formula, system, functional, remark, "relaxation energy (charge +2, from the geometry of charge +1) [eV]", "Huang Rhys factor (charge +2, from the geometry of charge +1)", "effective phonon energy (charge +2, along the +2/+1 configuration coordinate) [meV]", "relaxation energy (charge +1, from the geometry of charge +2) [eV]", "Huang Rhys factor (charge +1, from the geometry of charge +2)", "effective phonon energy (charge +1, along the +2/+1 configuration coordinate) [meV]"
zincite (ZnO), "Si–H complex (Si_Zn–Hᵢ), spin-polarized, total moment 1 μB at charge state +2 and 0 μB at charge state +1", HSE06, one charge is never the lowest (negative U); the pair isn't bound at some charges; such values missed their lab check, 1.39, 33, 39, 1.23, 22, 55